Computed values

CrZn4, (110)-oriented slab, ≈13-Å-thick layer, film plane {210} in the underlying cubic frame, outermost Zn exchanged for Cd by HSE (remark: doubtful: the result may have an error that comes from the set-up or the analysis) => maximum site-projected spin moment 3.900 Bohr magnetons
Hf5IrNi2 (#69) by HSE => N(E) within ~0.4 eV of EF 0.689 states/eV per atom
CdZn5O6 (#12), neutral Zn vacancy (V_Zn) (site 3 of 3), supercell of 24 atoms by BEEF-vdW => total spin moment ms of the cell 2 Bohr magnetons, maximum site-projected spin moment 0.162 Bohr magnetons
YbZn2As2 (#164) by r²SCAN (remark: doubtful) => N(E) within ~0.4 eV of EF 2.314 states/eV per atom
Ta4Ga2C (Pbam) by GGA-PBEsol (remark: without LO-TO splitting) => highest phonon wavenumber at q = 0 (without LO–TO splitting) 706 cm⁻¹
V4AuAlB2 (#38) by r²SCAN => N(E) within ~0.4 eV of EF 0.522 states/eV per atom
Cd5ZnSe6 (#1), In-on-Cd substitution (In_Cd) (site 1 of 5), 1/10 substitution by GGA-PBEsol => substitution energy E_sub 0.8 eV
La2Ru3Fe (#166) by PBEsol+DMFT => largest long-lived d-shell local moment in the paramagnetic state 2.203 Bohr magnetons, maximum short-time (τ = 0) d-shell moment 2.579 Bohr magnetons
Na3Pt10Si5 (#155), Au-on-Pt substitution (Au_Pt) (site 1 of 3), 1/20 substitution by GGA-PBEsol => N(E) within ~0.4 eV of EF 0.310 states/eV per atom
Sr2Ga3 (#63), (001) slab, 10.8 Å thick layer by MACE-MPA-0 (machine-learned potential) => surface energy per unit area 0.7 J m⁻²
Sc3S4 (#2), P-on-S substitution (P_S) (4-fold site), 1/16 substitution by r²SCAN => substitution energy E_sub 1.7 eV
Th2NAsO (#156), neutral Th vacancy (V_Th) (next to 3 N and 1 O), 30 atoms per supercell, pure elements as reference by r²SCAN => formation energy 10.9 eV
Ru3Ir (#187), Au-on-Ru substitution (Au_Ru) (next to 3 Ir and 9 Ru), 1/27 substitution by GGA-PBEsol => N(E) within ~0.4 eV of EF 0.857 states/eV per atom
SnB2O3F2 (#157), 2D slab, N = 2 layers by optB88-vdW (remark: doubtful) => vacuum work function 10.4 eV
La6RhSn2 (#189), (10-10) slab, 22.0 Å thick layer by HSE => N(E) within ~0.2 eV of EF 0.763 states/eV per atom
Sr2LuNbO6 double perovskite, (010) slab, 8.7 Å thick layer by r²SCAN => surface energy per unit area 1.3 J m⁻²